Simulation summary

According to r²SCAN, the (101) surface of CaCl2 [P42/mnm] (13.9 Å film) (remark: doubtful: the cells may differ in a second way, such as a distortion that only some of them made, so their differences needn't come from the stated change) has an E_surf of 0.35 J/m².

According to r2SCAN+SOC, the (100) surface of ZnSb2 [P21/c] (9.8 Å film) (remark: doubtful: it includes the strain energy of another functional's geometry) has an E_surf of 0.29 J/m².

According to r²SCAN, a (100)-oriented surface of LaOsGe3 [I4mm, no. 107] (4.4 Å film) has an E_surf of 1.22 J/m².

At the r2SCAN+rVV10 level, a (10-10)-oriented surface of ScNi3Ga2 [P6_3/mmc, no. 194] (7.0 Å film) shows an E_surf of 2.29 J/m².